Crystal & Symmetry & Case & Theory & Remark & Result \\
\hline
cubic InNiPdMg & F-43m & - & LDA & - & density of states within about 0.4 eV of the Fermi energy 0.503 states/eV per atom \\
monoclinic AlCa2F8 & C2/m & (100) face, 8.8 Å film & r²SCAN & - & density of states within about 0.2 eV of the Fermi energy 0.935 states/eV per atom \\
tetragonal W4VNb5 & P4/mmm & (101) face, 12.5 Å film & rev-vdW-DF2 & - & work function 4.01 eV \\
Mn3V9Si4 & Pm-3m & - & r²SCAN & doubtful: the cell and its end members may not have kept one structure & energy of mixing ΔE_mix (reference states: Mn3Si and V3Si, both in space group Fm-3m) 74.49 meV/atom \\